Simulation summary

With r2SCAN, we obtain for the strontium calcium zinc oxide Sr₃CaZn₄O₈ (No. 6) a formation energy referenced to the Pnma phases of SrZnO₂ and CaZnO₂ of 10.10 meV atom⁻¹. With r2SCAN, we obtain for the strontium calcium zinc oxide SrCaZn₂O₄ (No. 31) a formation energy referenced to the Pnma phases of SrZnO₂ and CaZnO₂ of 14.35 meV atom⁻¹.